We ran r2SCAN on TmPd2Si in Pnma and found that its density is 9.98 g/cm³, its energy above competing phases is -9 meV/atom and its states at Fermi level is 0.31 per eV per atom.

We ran r2SCAN on La2ZnO4 in P4_2/ncm and found that its energy of formation is -3.04 eV per atom.

We ran r2SCAN on the CaAg2Ga (211) surface in Pnma and found that its work function is 3.72 eV.

We ran r2SCAN, against HSE06's band edges on a Sb dopant on a S site (SbS) in HgZn3S4 in Pmn2_1 and found that its defect's donor level, below the conduction-band bottom is 1.70 eV, its defect's acceptor level, above the valence-band top is 1.16 eV and its defect's deepest level, from the nearer band edge is 1.16 eV.

We ran r2SCANh on Bi8GaIr7O32 in P1 (remark: the magnetic order is undecided) and found that its largest atomic moment is 0.77 μB and its magnetisation is 0.04 T.

We ran the study of doping limits (r2SCAN+rVV10, against HSE06's band edges) on CoZr6Cl15 in Im-3m and found that its n-type doping limit below the conduction-band bottom is -0.806 eV and its p-type doping limit above the valence-band top is -0.62 eV.

We ran a hydrogen-like model (on r2SCAN's band mass) on a Zn interstitial defect (Zn_i) in Sc2Se2S in C2/m (remark: a hydrogen-like estimate) and found that its defect's donor level, below the conduction-band bottom is 0.01 eV and its defect's deepest level, from the nearer band edge is 0.05 eV.

When ZrVSn in I4/mmm is calculated with r2SCAN, the largest atomic moment is 1.88 μB, the magnetisation is 0.00 T, the size of the spin polarisation at Fermi level is 0.00 % and the lead of parallel spins over the best other order is -192 meV per magnetic atom.